Simulation summary

PBEsol run on La3Ir8Ag [R3m], +0.75% biaxial strain in the (0001) plane finished: density of states within about 0.4 eV of the Fermi level = 0.766 states/eV per atom, energy relative to the unstrained cell = 2.156 meV/atom, mean in-plane stress, positive in tension = 2.600 GPa
PBEsol run on AgBi2 intermetallic [P2_1/m, monoclinic] finished: density of states within about 0.4 eV of the Fermi level = 0.403 states/eV per atom, highest zone-centre vibration of the computed cell = 107.3 cm⁻¹
r2SCAN run on Ti4PtNi3Si4 (titanium platinum nickel silicide) [Pm, monoclinic] (remark: doubtful: the average over energy may be far from the value at the Fermi level itself, and can even change the other way) finished: density of states within about 0.4 eV of the Fermi level = 0.455 states/eV per atom
PBE+D3(BJ) run on Hf3VS8 (hafnium vanadium sulfide) [P2/m, monoclinic], [010] axis strained uniaxially by +2% finished: density of states within about 0.4 eV of the Fermi level = 0.299 states/eV per atom, spin polarisation near the Fermi level = 79.18 %, largest spin moment on one atom = 1.092 μB, energy relative to the unstrained cell = 3.246 meV/atom, uniaxial stress, positive in tension = 2.372 GPa
LDA (VWN) run on Al4HfZrC5 (aluminum hafnium zirconium carbide) [R3m, rhombohedral] finished: density of states within about 0.4 eV of the Fermi level = 0.165 states/eV per atom
r2SCAN run on RbAgCuBr4 [P4/nmm] finished: density of states within about 0.4 eV of the Fermi level = 0.193 states/eV per atom, energy relative to the I-4m2 order = 30.45 meV/atom
rSCAN run on Sn2Ge3C7 [P3m1, trigonal] finished: density of states within about 0.4 eV of the Fermi level = 0.117 states/eV per atom
rev-vdW-DF2 run on SbB2N3 [P-6m2] finished: density of states within about 0.4 eV of the Fermi level = 0.203 states/eV per atom
vdW-DF-cx run on VHfSSe3 [P3m1, trigonal], nonmagnetic calculation finished: density of states within about 0.4 eV of the Fermi level = 0.516 states/eV per atom
PBEsol run on Mg14CuMnO16 [P4/mmm] (remark: doubtful) finished: density of states within about 0.4 eV of the Fermi level = 0.105 states/eV per atom, spin polarisation near the Fermi level = 58.98 %
r2SCAN run on Pt4S3Se3Te2 [Pm, monoclinic], [010] axis strained uniaxially by -0.8% finished: density of states within about 0.4 eV of the Fermi level = 0.185 states/eV per atom
PBE run on MgHgTe10 [C2/m] finished: density of states within about 0.4 eV of the Fermi level = 0.325 states/eV per atom